* NiPdTe (space group Pnma): DFT (r2SCAN) least plasma energy over polarisations 3.18 eV, ratio of the second-greatest to the greatest of the three principal plasma energies 0.73